DFT results

Compound & Symmetry & Case & Theory & Ionization energy [eV] \\
\hline
Na3LiWO5 & P-1 & (110) surface, 8.7 Å thick & N12-SX & 5.92 \\
beta-NaFeO2-type lithium thioindate & - & (100) surface, 13.8 Å thick & LDA & 6.12 \\
SrWO4 & P2/c & (010) surface, 5.8 Å film & r2SCAN & 7.30 \\
Sr2Sn & - & thin (001)-oriented layer, ~10 Å thick, outermost Sr replaced by Ca & HSE06 & 2.97 \\